Simulation summary

Q: What does r2SCAN on HSE06 geometries give for a substitutional Si impurity at the Al site adjacent to a substitutional Cl impurity at the O site (Si$_{Al}$–Cl$_{O}$) in α-alumina (R$\bar{3}$c) (charge +1, spin 1/2, about C1 symmetry, nucleus: Cl with 3 Al at 2.12 to 2.23 Å and 1 Si at 2.38 Å, part of the defect, 2.38 Å from the atom with the most spin) (remark: this charge is never the stable one; the isotropic part lacks core polarization; in a test radical the isotropic part was over 25% off the all-electron value)?
A: The a$_{iso}$(³⁵Cl) is 74.2 MHz and the A$_{aniso}$(³⁵Cl) (A∥ = A$_{iso}$ + 2A_aniso) is 10.3 MHz.

Task: estimate the r2SCAN on HSE06 geometries result for a substitutional Ti impurity at the Si site adjacent to a substitutional Cl impurity at the C site (Ti$_{Si}$–Cl$_{C}$) in 4H-silicon carbide (P6$_3$mc) (4H polytype, charge +1, spin 1, on the quasi-cubic site of C and the quasi-cubic site of Si, about Cs symmetry, nucleus: Cl with 3 Si at 2.24 to 2.57 Å and 1 Ti at 2.41 Å, part of the defect, 2.41 Å from the atom with the most spin) (remark: the ground state is unsure; the isotropic part lacks core polarization; in a test radical the isotropic part was over 25% off the all-electron value).
Answer: a$_{iso}$(³⁵Cl) 37.1 MHz and A$_{aniso}$(³⁵Cl) (A∥ = A$_{iso}$ + 2A_aniso) 0.66 MHz

Q: What does DD-PBE0 on HSE06 geometries give for an O monovacancy adjacent to a substitutional Cl impurity at the O site (V$_{O}$–Cl$_{O}$) in baddeleyite (zirconia) (charge 0, spin 1/2, on the O site with 3 Zr at a mean 2.09 Å and the O site with 3 Zr at a mean 2.09 Å, about C1 symmetry, nucleus: Cl with 4 Zr at 2.42 to 3.11 Å and 2 O at 2.69 to 2.71 Å, part of the defect, 2.42 Å from the atom with the most spin) (remark: the isotropic part lacks core polarization)?
A: The a$_{iso}$(³⁵Cl) is -1.66 MHz and the A$_{aniso}$(³⁵Cl) (A∥ = A$_{iso}$ + 2A_aniso) is 1.59 MHz.